At the MACE-MPA-0+D3(BJ) (machine-learned potential) level, a neutral In vacancy in InPO4 (I41/amd) (36-atom cell, from the pure elements) shows a ΔEf of 9.50 eV.

According to r2SCAN+rVV10, a neutral Mg vacancy defect (10-fold site) in Mg₆Ba₂Ge₃ (P31m) (relative to the pure elements, supercell of 33 atoms) has a ΔEf of 1.26 eV.

According to r2SCAN+rVV10, a freestanding sheet of La₂GeI₂ (P3̄m1) (layer count 1) has an average electron effective mass of 0.30 m₀.

According to r²SCAN, ordered Ta₁.₅Nb₁.₅Pd (R32) has a unit-cell edge length a of 7.313 Å, a cell parameter along the c axis of 8.960 Å, a mass density of 12.42 g cm⁻³, a mean distance to the closest neighbouring atom of 2.657 Å and a mean separation ⟨d⟩ between palladium and its 12 closest neighbors of 2.891 Å.

At the GGA-PBEsol level, a (112̄0)-oriented surface of Ni₃Ti₂Si₄ (P3̄m1) (5.7 Å slab) shows a surface formation energy of 1.93 J/m².

According to r²SCAN, a (001)-oriented surface of In₂Hf (I4₁/amd) (6.7 Å slab) has a surface formation energy of 1.25 J/m².

At the GGA-PBEsol level, a (101̄1)-oriented surface of Fe₂Sb₃ (R3̄c) (5.2 Å slab) shows a net magnetic moment μ of 0.50 Bohr magnetons per atom.

At the HSE06 level, a P dopant on an O site in rhombohedral barium bismuth oxide (1 out of 18) shows a substitution energy of 4.99 eV.

At the TM level, a (010)-oriented surface of PdRbCsSe₂ (Imm2) (15.2 Å slab) shows a calculated minimum direct band gap of 0.945 eV.

According to GGA-PBEsol, Sr4NiPd3Se8 (C2/m) has an alloy formation enthalpy from the Cmcm parent compounds SrPdSe₂ and SrNiSe₂ of 2.460 meV per atom.

At the r2SCAN+D3(BJ) level, a freestanding sheet of VTe₄ (P4/nbm) (layer count 1) shows a mean distance to the closest neighbouring atom of 2.865 Å, a thickness excluding van der Waals radii of 3.306 Å and a unit-cell edge length a of 6.273 Å.

At the PET-OMat-S (machine-learned potential) level, a Pd dopant on an Ag site (site 2 of 2) in AgPtO₂ (P2/m) (1 out of 6) shows a substitution energy of 0.65 eV.